r2SCAN+rVV10 gives a C atom (in C9H24HfN3; bonded to 3 H, N and Hf) of the adsorbed product of the step Hf(NEtMe)4 → Hf(NEtMe)3* + NEtMe* on clean β-Si<sub>3</sub>N<sub>4</sub>(0001) surface (coverage 0.67 per nm²) (remark: the surface is metastable, as it has a lower form; the product may have lower forms) a length of the shortest carbon–hydrogen bond of 1.09 angstrom, a largest bonded C–H distance of 1.13 angstrom, an internuclear distance of the carbon-nitrogen bond of 1.45 angstrom, an internuclear distance of the carbon-hafnium bond of 2.39 angstrom and a z − z(top heavy atom of the adsorbate-free surface) of 1.7 angstrom.
CCSD(T)//ωB97X-D3(BJ) gives the gas-phase dissociation InH2(OSiMe3) → InH(OSiMe3) + H (remark: not checked against measurements) a dissociation energy at 0 K of 2.94 eV.